Calculated properties

baddeleyite-type hafnium(IV) oxide, Re_Hf, M_tot = 0 μ_B at q = -3, M_tot = 1 μ_B at q = -4, metastable state at q = -3; r2SCAN (remark: one charge is never the lowest (negative U); a lower electronic state was found; the host also self-traps holes; such energies were too low in their lab check); Eem^vert (h⁺ capture, initial q = -4): 2.55 eV; Franck-Condon photoionization energy for hole release from charge -3: 4.43 eV